Within r²SCAN+rVV10, LiGa3SnP4 (space group P63mc) is found to have a theoretical band gap of 1.4 eV. MgSnSb2 (space group I-42d, tetragonal) was studied in HSE06, where its theoretical band gap equals 1.0 eV. Within HSE06, K4Sr28Sn11Bi28 (space group P-4) is found to have a theoretical band gap of 0.7 eV. Within DD-r²SCANH with spin-orbit coupling, InNbO3 (space group R3m) is found to have a theoretical band gap of 1.4 eV. LuCl3 (space group R-3c, rhombohedral) was studied in G0W0 with spin-orbit coupling, where its theoretical band gap equals 7.7 eV. LiAlP2S6 (space group P-31c, trigonal) was studied in HSE06+D3, where its theoretical band gap equals 3.7 eV. Within r²SCAN+rVV10, Zr2RhPtCuSn2 (space group R3m, rhombohedral) is found to have a theoretical band gap of 0.1 eV. Bi13O20 (space group P23, cubic) was studied in HSE06, where its theoretical band gap equals 1.6 eV. Within G0W0 with spin-orbit coupling, MgBe3Te4 (space group P-4m2, tetragonal) is found to have a theoretical band gap of 3.1 eV. Within r²SCAN+D4, Sb4As2Te3 (space group P-3m1, trigonal) is found to have a theoretical band gap of 0.0 eV. CaRuAl4As2 (space group R-3m, rhombohedral) was studied in r²SCAN, where its theoretical band gap equals 0.0 eV. YTa2O5N (space group P21, monoclinic) was studied in r²SCAN, where its theoretical band gap equals 2.9 eV. Within HSE06, CsZnP (space group Cmce, orthorhombic) is found to have a theoretical band gap of 1.5 eV. Within HSE06, SnGeSi2 (space group I-42d, tetragonal) is found to have a theoretical band gap of 1.1 eV. Within HSE06, YAgO2 (space group P2/c, monoclinic) is found to have a theoretical band gap of 3.0 eV. Within r²SCAN+rVV10, MgGe4Te5 (space group I4) is found to have a theoretical band gap of 0.4 eV. La2Rh3Al9 (space group Cmcm, orthorhombic) was studied in r²SCAN, where its theoretical band gap equals 0.0 eV. Within r²SCANh, YMg3Sb5Se6S6 (space group Cm, monoclinic) is found to have a theoretical band gap of 2.1 eV. Within HSE06, Hg2CdZnTe4 (space group I-42m, tetragonal) is found to have a theoretical band gap of 0.8 eV. Within r²SCAN, MnFeNiSi (space group F-43m, cubic) is found to have a theoretical band gap of 0.0 eV. PbSiF6 (space group R-3m, rhombohedral) was studied in HSE06, where its theoretical band gap equals 7.7 eV. Measurements on ZnGeN2 (Pna21) find a band gap of 3.2 eV. ZnGeN2 (space group P-4m2, tetragonal) was studied in r²SCAN, where its theoretical band gap equals 1.5 eV. Ba4RuO6 (space group R-3c, rhombohedral) was studied in r²SCAN, where its theoretical band gap equals 0.5 eV. Within r²SCANh, BaLa2ZnTe5 (space group I4/mcm) is found to have a theoretical band gap of 1.0 eV. Within DD-r²SCANH with spin-orbit coupling, Al2GeO5 (space group Imm2) is found to have a theoretical band gap of 7.1 eV. Within HSE06, Tl4CdNb2O8 (space group P-1, triclinic) is found to have a theoretical band gap of 3.4 eV. CdPtO3 (space group Cmcm, orthorhombic) was studied in HSE06, where its theoretical band gap equals 2.4 eV. CuAlSi2As4 (space group I-4, tetragonal) was studied in r²SCAN, where its theoretical band gap equals 1.0 eV. Within HSE06, KLiZn2As2 (space group P-3m1, trigonal) is found to have a theoretical band gap of 1.2 eV. Within HSE06, AlSi7C7N (space group R3m, rhombohedral) is found to have a theoretical band gap of 1.7 eV. Within r²SCAN, Ba3Ta6Si4O26 (space group P-62m) is found to have a theoretical band gap of 3.6 eV. Within PBE0, α-CaSiO3 (space group C2/c, monoclinic) is found to have a theoretical band gap of 7.3 eV.